A (100) thin film of Ba2Ag (≈12-Å-thick layer) was studied in DFT (PBEsol), where its density of states within about 0.2 eV of the Fermi level equals 0.966 states/eV per atom.
The point defect Pt_{Be} in B3 beryllium selenide (1 of 27 replaced) was studied in mBEEF, where its calculated widest gap near the Fermi level equals 1.979 eV and its calculated gap between filled and empty levels equals 0.000 eV. Experimentally, undoped BeSe (F-43m) has a band gap of 4.2 eV.
A neutral Co vacancy in Fe2CoSnN (P4/mmm) (30-atom cell) was studied in DFT (PBEsol), where its density of states within about 0.4 eV of the Fermi level equals 0.955 states/eV per atom, its spin polarisation near the Fermi level equals -15.43 %, its net spin moment of the cell equals 18.26 μB and its largest spin moment on one atom equals 1.504 μB.
Within DFT (r2SCAN), the neutral point defect In_{Rh} (site 1 of 3) in tetragonal Ca2Rh4InGa3 (P-4m2, #115) (pure-element reservoirs, 30-atom supercell) is found to have a formation energy of 1.69 eV.
The point defect Mg_{Si} (site 4 of 11) in monoclinic Ge3Si11 (Cm, #8) (4.55% Mg-doped) was studied in DFT (r2SCAN), where its lattice constant a equals 17.13 Å, its lattice constant b equals 3.887 Å, its lattice constant c equals 9.557 Å, its mean distance from the doped site to its 4 nearest neighbours equals 2.578 Å and its change in volume per atom equals 2.076 %.
Within PET-OMat-S (machine-learned potential), Cd substituting for Al (site 2 of 2) in InGaAl2P4 (I-4) (1 in 10) is found to have a substitution energy of 1.43 eV.
Within DFT (PBEsol), monoclinic Hf5In2 (C2/m, #12) is found to have a density of states within about 0.2 eV of the Fermi level of 0.942 states/eV per atom, a shear modulus (Hill average) of 38.82 GPa, a Young's modulus (Hill average) of 103.8 GPa, a Poisson's ratio (Hill average) of 0.338, a longitudinal speed of sound in a polycrystal of 3.564 km/s and a transverse speed of sound in a polycrystal of 1.765 km/s.
Within DFT (PBEsol), the (11-20) surface of TiVInC (P63mc) (6.1 Å film) is found to have a surface energy of 2.41 J/m2.